First-principles data

formula, symmetry, case, theory, E_form [eV]
rhombohedral Fe₃B₇O₁₃Cl, R3c, "neutral V_B center (site 2 of 3), 48-atom cell, μi = μi(pure element)", r2SCAN, 6.1
orthorhombic In₅Ga₂P₅As₂, Imm2, "neutral V_In center (site 4 of 5), 28-atom cell, μi = μi(pure element)", PET-MAD-S 1.6 (machine-learned potential), 4.6
monoclinic Hf₃Fe₈Ga, Cm, "neutral V_Fe center (site 3 of 4), 36-atom cell, μi = μi(pure element)", PBEsol, 2.6
TaPt2SSe5, P3m1, "neutral Se vacancy (site 5 of 5), 36-atom cell, from the pure elements", r2SCAN+D3(BJ), 2.0